1. tetragonal Al8Ge (I4/mmm), native Ge interstitial: r²SCAN (remark: sensitive to the k-mesh, with the framework broken) binding energy of one added Ge atom -2.29 eV